alpha-germanium, nearest-neighbor Fᵢ–Al_Ge pair, experimental lattice constant, charge state 0, C1 symmetry (close to Cs) by r2SCAN meta-GGA (remark: the cell may be too small) -> bond length Al-F (at the defect, 64-site cell, one k-point) 1.749 Å, net spin moment 0 μB